Simulation summary

With r2SCAN+rVV10, we obtain for tellurium disulfide (C2) (remark: the crystal is unstable) an energy release (−ΔE) on reactive uptake of O2 of 3.71 eV per molecule.